[r²SCAN] orthorhombic AgP2O6 (Cmcm): per-atom electron population of the occupied Ag(4d) states = 9.4, mean energy of the filled silver 4d states measured from the valence band edge = -2.43 eV, per-atom electron population of the occupied P(3p) states = 1.1, mean energy of the filled phosphorus 3p states measured from the valence band edge = -6.28 eV, per-atom electron population of the occupied O(2p) states = 5.0, mean energy of the filled oxygen 2p states measured from the valence band edge = -3.58 eV
[r²SCAN+rVV10] monoclinic C11H8AuCl2N (Cc): per-atom electron population of the occupied N(2p) states = 3.5, mean energy of the filled nitrogen 2p states measured from the valence band edge = -5.64 eV, per-atom electron population of the occupied H(1s) states = 0.7, mean energy of the filled hydrogen 1s states measured from the valence band edge = -5.72 eV, per-atom electron population of the occupied Au(5d) states = 9.0, mean energy of the filled gold 5d states measured from the valence band edge = -3.87 eV
[r²SCAN] orthorhombic Ba3O2(AsO4) (Cmc2_1): per-atom electron population of the occupied O(2p) states = 5.1, mean energy of the filled oxygen 2p states measured from the valence band edge = -2.02 eV
[r²SCAN] RbLaBe2F8 (R-3): per-atom electron population of the occupied Rb(4p) states = 5.9, mean energy of the filled rubidium 4p states measured from the valence band edge = -6.43 eV, per-atom electron population of the occupied La(5d) states = 0.8, mean energy of the filled lanthanum 5d states measured from the valence band edge = -3.14 eV, per-atom electron population of the occupied La(4f) states = 0.2, mean energy of the filled lanthanum 4f states measured from the valence band edge = -2.28 eV
[r²SCAN] orthorhombic La2NiC4 (Ibam): per-atom electron population of the occupied La(5d) states = 1.9, occupied La 5d band center relative to the Fermi level = -3.35 eV, per-atom electron population of the occupied La(4f) states = 0.2, occupied La 4f band center relative to the Fermi level = -2.62 eV, per-atom electron population of the occupied Ni(3d) states = 8.7, occupied Ni 3d band center relative to the Fermi level = -2.29 eV
[r²SCAN] Ti5Si2P2 (Cmce): per-atom electron population of the occupied Ti(3d) states = 3.0, occupied Ti 3d band center relative to the Fermi level = -2.14 eV, per-atom electron population of the occupied Si(3p) states = 3.1, occupied Si 3p band center relative to the Fermi level = -3.56 eV, per-atom electron population of the occupied P(3p) states = 3.8, occupied P 3p band center relative to the Fermi level = -4.00 eV
[r²SCAN] tetragonal CeIrAl4Si2 (P4/mmm): per-atom electron population of the occupied Al(3p) states = 2.0, occupied Al 3p band center relative to the Fermi level = -4.22 eV, per-atom electron population of the occupied Si(3p) states = 2.9, occupied Si 3p band center relative to the Fermi level = -3.88 eV
[r²SCAN+rVV10] Pb4O2(SO4)(OH)2 (P-1): per-atom electron population of the occupied S(3p) states = 1.2, mean energy of the filled sulfur 3p states measured from the valence band edge = -6.99 eV, per-atom electron population of the occupied O(2p) states = 4.9, mean energy of the filled oxygen 2p states measured from the valence band edge = -3.34 eV
[r²SCAN] tetragonal Pd5SiSb (P4/mmm): per-atom electron population of the occupied Sb(5p) states = 3.2, occupied Sb 5p band center relative to the Fermi level = -4.67 eV
[r²SCAN+U] SrZnNpO5 (C2/c): per-atom electron population of the occupied O(2p) states = 4.8, mean energy of the filled oxygen 2p states measured from the valence band edge = -2.18 eV
[r²SCAN] triclinic ZnTaO3F (P-1): per-atom electron population of the occupied F(2p) states = 5.7, mean energy of the filled fluorine 2p states measured from the valence band edge = -3.36 eV
[r²SCAN] hexagonal RbCd(CO3)F (P-6c2): per-atom electron population of the occupied Rb(4p) states = 6.0, mean energy of the filled rubidium 4p states measured from the valence band edge = -8.47 eV, per-atom electron population of the occupied Cd(4d) states = 10, mean energy of the filled cadmium 4d states measured from the valence band edge = -6.13 eV, per-atom electron population of the occupied C(2p) states = 1.4, mean energy of the filled carbon 2p states measured from the valence band edge = -5.55 eV
[r²SCAN+U] monoclinic SrCuTeO5 (C2/c): per-atom electron population of the occupied Cu(3d) states = 9.2, mean energy of the filled copper 3d states measured from the valence band edge = -3.36 eV, per-atom electron population of the occupied Te(5s) states = 0.7, mean energy of the filled tellurium 5s states measured from the valence band edge = -9.73 eV, per-atom electron population of the occupied Te(5p) states = 1.2, mean energy of the filled tellurium 5p states measured from the valence band edge = -5.58 eV
[r²SCAN] tetragonal LaCu2Al4Si (P4/nmm): per-atom electron population of the occupied La(5d) states = 2.4, occupied La 5d band center relative to the Fermi level = -2.80 eV, per-atom electron population of the occupied La(4f) states = 0.2, occupied La 4f band center relative to the Fermi level = -1.92 eV, per-atom electron population of the occupied Cu(3d) states = 9.7, occupied Cu 3d band center relative to the Fermi level = -4.24 eV
[r²SCAN] TiSb2 (C2/m): per-atom electron population of the occupied Ti(3d) states = 3.0, occupied Ti 3d band center relative to the Fermi level = -1.33 eV, per-atom electron population of the occupied Sb(5s) states = 1.7, occupied Sb 5s band center relative to the Fermi level = -9.10 eV, per-atom electron population of the occupied Sb(5p) states = 3.4, occupied Sb 5p band center relative to the Fermi level = -2.81 eV
[r²SCAN+rVV10] tetragonal ordered Ba0.75Sr0.25Cl2 (I4/mmm): per-atom electron population of the occupied Ba(5p) states = 6.0, mean energy of the filled barium 5p states measured from the valence band edge = -10.23 eV, per-atom electron population of the occupied Cl(3p) states = 5.8, mean energy of the filled chlorine 3p states measured from the valence band edge = -1.01 eV
[r²SCAN] orthorhombic BaIrSn2 (Cmcm): per-atom electron population of the occupied Ba(5p) states = 6.0, occupied Ba 5p band center relative to the Fermi level = -13.83 eV, per-atom electron population of the occupied Ir(5d) states = 8.3, occupied Ir 5d band center relative to the Fermi level = -2.39 eV, per-atom electron population of the occupied Sn(5s) states = 1.5, occupied Sn 5s band center relative to the Fermi level = -7.39 eV
[r²SCAN] Ca3RuN3 (Cmcm): per-atom electron population of the occupied Ru(4d) states = 6.6, mean energy of the filled ruthenium 4d states measured from the valence band edge = -3.88 eV, per-atom electron population of the occupied N(2p) states = 4.5, mean energy of the filled nitrogen 2p states measured from the valence band edge = -3.85 eV
[r²SCAN] tetragonal Ni5GeB2 (I4/mcm): per-atom electron population of the occupied Ni(3d) states = 8.8, occupied Ni 3d band center relative to the Fermi level = -2.44 eV, per-atom electron population of the occupied Ge(4s) states = 1.4, occupied Ge 4s band center relative to the Fermi level = -10.27 eV, per-atom electron population of the occupied Ge(4p) states = 3.2, occupied Ge 4p band center relative to the Fermi level = -4.77 eV
[r²SCAN+U] monoclinic SrNi2(AsO4)2·2H2O (C2/m): per-atom electron population of the occupied Ni(3d) states = 8.2, mean energy of the filled nickel 3d states measured from the valence band edge = -2.38 eV, per-atom electron population of the occupied H(1s) states = 0.4, mean energy of the filled hydrogen 1s states measured from the valence band edge = -7.88 eV, per-atom electron population of the occupied As(4s) states = 0.5, mean energy of the filled arsenic 4s states measured from the valence band edge = -8.69 eV
[r²SCAN+rVV10] Cs2Ag2USe4 (C2/m): per-atom electron population of the occupied Cs(5p) states = 6.0, mean energy of the filled cesium 5p states measured from the valence band edge = -9.10 eV, per-atom electron population of the occupied Ag(4d) states = 9.8, mean energy of the filled silver 4d states measured from the valence band edge = -4.15 eV, per-atom electron population of the occupied U(6d) states = 2.4, per-atom electron population of the occupied U(5f) states = 2.9
[r²SCAN] orthorhombic PdAuBi (Cmcm): per-atom electron population of the occupied Pd(4d) states = 9.4, occupied Pd 4d band center relative to the Fermi level = -2.93 eV, per-atom electron population of the occupied Au(5d) states = 9.7, occupied Au 5d band center relative to the Fermi level = -4.13 eV, per-atom electron population of the occupied Bi(6s) states = 1.9, occupied Bi 6s band center relative to the Fermi level = -10.83 eV
[r²SCAN] tetragonal HfTiSn (P4/nmm): per-atom electron population of the occupied Sn(5p) states = 3.2, occupied Sn 5p band center relative to the Fermi level = -2.95 eV
[r²SCAN] monoclinic La8CoRh2Pt (P2/m): per-atom electron population of the occupied La(5d) states = 2.1, occupied La 5d band center relative to the Fermi level = -1.72 eV, per-atom electron population of the occupied La(4f) states = 0.2, occupied La 4f band center relative to the Fermi level = -1.97 eV, per-atom electron population of the occupied Co(3d) states = 7.9, occupied Co 3d band center relative to the Fermi level = -1.77 eV
[r²SCAN+rVV10] monoclinic C13H18BrClO3 (P2_1): per-atom electron population of the occupied Br(4p) states = 5.1, mean energy of the filled bromine 4p states measured from the valence band edge = -0.97 eV, per-atom electron population of the occupied Cl(3p) states = 5.2, mean energy of the filled chlorine 3p states measured from the valence band edge = -1.47 eV
[r²SCAN+U] Sr2FeSnO6 (P4/mmm): per-atom electron population of the occupied O(2p) states = 5.2, occupied O 2p band center relative to the Fermi level = -2.42 eV
[r²SCAN] tetragonal BaIn7 (P4/mmm): per-atom electron population of the occupied Ba(5p) states = 6.0, occupied Ba 5p band center relative to the Fermi level = -14.57 eV, per-atom electron population of the occupied In(5s) states = 1.1, occupied In 5s band center relative to the Fermi level = -5.63 eV, per-atom electron population of the occupied In(5p) states = 2.1, occupied In 5p band center relative to the Fermi level = -3.14 eV
[r²SCAN] monoclinic Zr2Pd2Ga3 (C2/m): per-atom electron population of the occupied Zr(4d) states = 2.9, occupied Zr 4d band center relative to the Fermi level = -2.15 eV, per-atom electron population of the occupied Pd(4d) states = 9.2, occupied Pd 4d band center relative to the Fermi level = -3.67 eV, per-atom electron population of the occupied Ga(4s) states = 1.0, occupied Ga 4s band center relative to the Fermi level = -7.28 eV
[r²SCAN] trigonal TlAgCeF6 (P-31c): per-atom electron population of the occupied Ce(5d) states = 1.2, mean energy of the filled cerium 5d states measured from the valence band edge = -4.27 eV, per-atom electron population of the occupied Ce(4f) states = 0.8, mean energy of the filled cerium 4f states measured from the valence band edge = -3.07 eV, per-atom electron population of the occupied F(2p) states = 5.5, mean energy of the filled fluorine 2p states measured from the valence band edge = -3.50 eV
[r²SCAN] Zr5Pb3Si (P63/mcm): per-atom electron population of the occupied Si(3p) states = 2.8, occupied Si 3p band center relative to the Fermi level = -3.03 eV
[r²SCAN+rVV10] monoclinic C7H8CdN4O5S (P2_1): per-atom electron population of the occupied Cd(4d) states = 10, mean energy of the filled cadmium 4d states measured from the valence band edge = -5.79 eV, per-atom electron population of the occupied C(2p) states = 2.7, mean energy of the filled carbon 2p states measured from the valence band edge = -4.95 eV, per-atom electron population of the occupied O(2p) states = 5.0, mean energy of the filled oxygen 2p states measured from the valence band edge = -2.76 eV
[r²SCAN] monoclinic PrAl3(BO3)4 (C2/c): per-atom electron population of the occupied O(2p) states = 5.0, mean energy of the filled oxygen 2p states measured from the valence band edge = -3.04 eV